Formula & Space group & Case & Method & Remark & Total magnetization of the cell [μB] & Largest local magnetic moment (spin contribution) [μB] \\
\hline
AlSb & P3m1 & Sn_Al center, 1-in-18 replacement & GGA-PBE & doubtful & 0.201 & 0.017 \\
Sc3In3AlN7 & Cm & neutral Sc vacancy (site 2 of 3), 28-atom cell & DFT-LDA & doubtful: the moment doesn't fit the electron count, so bands are partly filled on this k-mesh & 0.605 & 0.191 \\
SnSrO3 & Imma & N_O center (3-fold site), 1-in-24 replacement & GGA-PBE & - & 1 & 0.633 \\
GeSi5C6 & P3m1 & N substituting for C (site 6 of 6), 1 in 24 & PBEsol0 & doubtful & 0.500 & 0.007 \\
GaAl3N4 & P-42m & neutral Ga vacancy, under -3% of biaxial strain in the (001) plane, 32-atom cell & GGA-PBEsol & - & 3 & 0.420 \\
Sn2GeSiO8 & C2 & Al_Sn center, 1-in-4 replacement & r2SCAN meta-GGA & - & 1 & 0.195 \\
TiHfSr2O6 & I4/m & Nb_Hf center, 1-in-4 replacement & GGA-PBEsol & doubtful & 0.260 & 0.052 \\
alpha-Si3N4 & - & B_Si center (site 2 of 2), 1-in-12 replacement & PBE+D3 & doubtful & 0.000 & 0.000 \\
LiH2N & P4_2/ncm & Mn_Li center, with 12.5% manganese & PBE+D3(BJ) & doubtful: the moment doesn't fit the electron count, so bands are partly filled on this k-mesh & 4.122 & 3.546 \\
ZnCdMg2S4 & R3m & Sb_S center (next to 1 Mg and 3 Zn), 1-in-16 replacement & WC & doubtful: the moment doesn't fit the electron count, so bands are partly filled on this k-mesh & 0.557 & 0.259 \\
W3MoSSe7 & P3m1 & Re substituting for W (site 3 of 3), 1 in 9 & PBE+D3(BJ) & doubtful & 0.421 & 0.119 \\
O3-type CrNaS2 & R-3m & Co_Cr center, 1-in-7 replacement & PBE+U & - & 20 & 3.206 \\
ZnMg2O3 & P2/m & Au_Zn center, 1-in-8 replacement & AM05 & - & 1 & 0.435 \\
Ga2InScO6 & P-3m1 & neutral Sc_i center, 30 atoms per supercell & HSE06 hybrid DFT & doubtful & 0.333 & 0.025 \\
ordered CsI0.5Br0.5 & I4/mmm & Te_Br center, 1-in-8 doping, with -0.8% equibiaxial strain parallel to (001) & r2SCAN+rVV10 & - & 1 & 0.427 \\
HfZrO4 & P-4m2 & Bi substituting for Zr, 1 in 4 & revPBE & - & 1 & 0.167 \\
TiSiC2 & Cm & As_C center (site 8 of 8), 1-in-24 replacement & DFT-LDA & doubtful: the moment doesn't fit the electron count, so bands are partly filled on this k-mesh & 0.900 & 0.175 \\
ordered Hf0.5Ti0.5O2 & P2_1 & neutral V_Ti center, 24 atoms per supercell & DFT-LDA & - & 4 & 0.908 \\
Si2GeO6 & C2 & neutral F_i center, 36 atoms per supercell & GGA-PBE & - & 1 & 0.421 \\
NaSbO2 & C2/c & neutral V_Sb center, 32 atoms per supercell & r2SCAN meta-GGA & - & 1 & 0.082 \\
SiO2 & P6322 & neutral Cu interstitial, 36-atom cell & r2SCAN meta-GGA & - & 1 & 0.411 \\
InAl5P3As3 & Cm & Si_As center (site 2 of 2), with 11.1% silicon & HSE06 hybrid DFT & doubtful & 0.498 & 0.069 \\
Al2In2SbPAs2 & Pm & Mg_In center (next to 1 As, 1 P and 2 Sb), with 12.5% magnesium & GGA-PBE & doubtful & 0.330 & 0.037 \\
MoWSe2Te2 & P-6m2 & neutral V_W center, 24 atoms per supercell & GGA-PBE & doubtful: the moment doesn't fit the electron count, so bands are partly filled on this k-mesh & 1.091 & 0.294 \\